DFT results

RhMnGe (Pnma, no. 62) by DFT (r2SCAN) -> spin polarisation of the current 53 %, lowest plasma frequency of any direction 3.06 eV, highest plasma frequency of any direction 3.09 eV, resistivity times mean free path 26.0 10⁻¹⁶ Ω m², resistivity times mean free path, along the best axis 25.0 10⁻¹⁶ Ω m², resistivity times mean free path, along the worst axis 27.7 10⁻¹⁶ Ω m²
FePdH2 (P-4m2) by DFT (r2SCAN) -> spin polarisation of the current 0.0 %, lowest plasma frequency of any direction 2.31 eV, highest plasma frequency of any direction 3.05 eV, resistivity times mean free path 23.5 10⁻¹⁶ Ω m², resistivity times mean free path, along the best axis 21.2 10⁻¹⁶ Ω m², resistivity times mean free path, along the worst axis 30.0 10⁻¹⁶ Ω m²